When Na on Al's site in InAl3P4 (P-43m) (an ordered alloy) is calculated with r²SCAN with HSE06 band edges, the most positive thermodynamically stable charge state is 1 e and the lowest thermodynamically stable charge state is -2 e.